Simulation summary

Task: estimate the B3LYP-D4/C-PCM with 12 explicit outer waters result for [B(HPO₄)(OH)₂]⁻(aq) (trigonal planar, singlet, ligand bound by 1 phosphoryl O, protonated at phosphoryl O; ligand, in any protonation state: phosphate).
Answer: mean boron–phosphoryl oxygen bond length 1.392 angstrom, average B–OH bond length 1.361 angstrom, number of solute–outer water hydrogen bonds with the solute as donor 2 and H-bond count with outer waters (solute as acceptor) 7

Task: estimate the transition-state theory on optB88-vdW//r²SCAN+rVV10 result for the reaction O-H* + Hf(NMe2)4 → O-Hf(NMe2)3* + HNMe2 (Hf(NMe2)4 = tetrakis(dimethylamido)hafnium) on amorphous HfO₂ with 6.7×10¹⁴ OH/cm² (in-plane cell area 1.19 nm², pressure of the gas 10 Pa) (remark: r2SCAN+rVV10 missed its lab check on sticking probabilities; a lower path may exist; one patch of a glass that a learned potential made; with estimated vibrations).
Answer: log10 of the reverse rate constant in s⁻¹ at 250 °C 2.8 and lg of the reactive collision probability at the surface at 250 °C 0.0

Task: estimate the PBEsol result for the band of the O-H stretch of weakly hydrogen-bonded OH bonded to Si (the lower in wavenumber of 2 such; one mode per cell) at the reacting site before the step Hf-O-H* + ZrCl4 → Hf-O-ZrCl3* + HCl (earlier: HfCl4 binds at O-H and loses Cl as HCl, then H2O replaces the grafted group's Cl with OH, releasing HCl (three times)) on Q³ α-cristobalite SiO₂(101) surface (4.9 SiOH nm⁻²) (cell area 1.6 nm²) (remark: not checked against measurements; rough, from few k-points).
Answer: infrared intensity per cell, sum of the two in-plane polarizations 530 km/mol

Task: estimate the optB88-vdW//r²SCAN+rVV10 result for the reaction Ti(NMe2)4 → C8H23N4Ti* + H* (by C-H scission; Ti(NMe2)4 = tetrakis(dimethylamido)titanium) at a full inhibitor layer of (dimethylamino)trimethylsilane (bound by SiMe3(NMe2) → SiC5H14N* + ½ H2; 1.9 per nm²), less one molecule per cell, on Ru(0001) (clean surface) (1.57 nm² supercell) (remark: not checked against measurements; an unconfirmed saddle; the inhibitors move aside, over an unknown barrier).
Answer: transition-state energy relative to the separated reactants -1.77 eV and change in transition-state energy on inhibition, inhibited minus uninhibited, most favourable site on each surface 0.76 eV

Task: estimate the HSE06 on r²SCAN geometries result for an In atom (bonded to 5 O at 2.08 to 2.19 Å) (the lower in coupling of 2 such) in amorphous oxide with a metal composition of In:Ga:Zn = 10:1:1 (sample 4, generated by quenching, no defect introduced) (remark: such values missed their lab check, which had only other elements; a learned potential made the glass; the sign means little, as η is near 1).
Answer: ¹¹⁵In NMR quadrupolar coupling parameter C_Q 200 MHz

Q: What does r²SCAN ΔSCF give for a boron–vacancy defect pair (B_Ga–V_N) in wurtzite gallium mononitride (charge +3, atom: N with 1 B at 1.52 Å and 3 Ga at 2.03 to 2.06 Å, 1.5 Å from the defect) (remark: such values missed their lab check)?
A: The N 1s core-level shift relative to the perfect crystal is 1.57 eV, the initial-state component of the nitrogen 1s XPS chemical shift, referenced to the defect-free host is 1.53 eV and the final-state contribution to the N 1s core-level shift relative to the perfect crystal is 0.04 eV.

Q: What does r²SCAN molecular dynamics give for one impact of a neutral 15 eV Ar atom on Si(100)-(2×1), with one Cl on each dimer atom (incident along the normal, aimed at a point 0.1 Å from the middle of the widest gap between the top atoms, on a line that passes 1.90 Å from Si 1.2 Å below the top and 0.15 Å from Si 2.5 Å below the top, slab at 0 K) (remark: the total energy wasn't well conserved; one trajectory, not a mean)?
A: The kinetic energy of all atoms neither sputtered nor reflected at the end of the run (602 fs) is 1.97 eV, the net potential energy gained by the end of the 602 fs simulation is 7.62 eV and the E_diss (damping into the surrounding solid, end of the 602 fs run) is 4.20 eV.

Q: What does r²SCAN+rVV10 on r²SCAN geometries give for cleavage along a (111) plane decorated with He interstitials in copper (Cu) (space group Fm-3m, No. 225) (4.52 He atoms/nm² (1 per 4 primitive surface cells), charge-neutral supercell, cleaved between atomic layers 2.06 Å apart) (remark: not checked against measurements; the guests' form in the crystal is probably only metastable)?
A: The relaxed ΔW_sep per He atom (bulk-to-surface E_seg, negative if embrittling) is -4.24 eV, the relative change in relaxed work of separation with respect to the pure crystal is -82.5 % and the relaxed work of separation W_sep (both surfaces combined) is 0.652 J m-2.

Q: What does ωB97X-D3(BJ) give for the transition state of the gas-phase reaction Hf(N(CH3)2)3Cp + SiH3OH → Hf(N(CH3)2)2(OSiH3)Cp + HN(CH3)2 (singlet path; second reactant: a molecular model of a lone silanol, in its smallest model; surface modeled: silica)?
A: The magnitude of the imaginary wavenumber is 42 cm-1 and the sum of Hirshfeld charges on the atoms of the first reactant is 0.07 e.

Task: estimate the rev-vdW-DF2 result for the reaction W(CH3C(CH2)(CH3)N)((CH3)3CN)* → W((CH3)3CN)* + CH3C(CH2)(CH3)N* on W(110) (remark: this method missed its lab check; a ligand is bound by another atom than usual).
Answer: activation energy from the adsorbed reactant 0.86 eV

Q: What does HSE06 give for substitutional iron on the aluminum site (Fe_Al) in zinc blende aluminum monophosphide (remark: less sure for a partly filled d or f shell; this method missed its lab check)?
A: The ε(0/−) − E_v is 1.18 eV and the E_c − ε(0/−) is 1.11 eV.

Task: estimate the harmonic transition-state theory on optB88-vdW//rev-vdW-DF2 result for the reaction Mo(N(CH3)2)* → Mo* + N(CH3)2* on Si-terminated tetragonal MoSi2(112) (remark: the same calculation in rev-vdW-DF2 missed its lab check on barriers; the saddle has no imaginary mode on a rigid slab; the barrier may be too low, as DFT didn't follow the whole path).
Answer: lg(k_fwd/s⁻¹) at 200 °C 2.6, lg(k_fwd/s⁻¹) at 300 °C 4.4, lg(k_fwd/s⁻¹) at 400 °C 5.6 and log10 of the backward rate constant in site⁻¹ s⁻¹ at 300 °C and unit coverages 5.7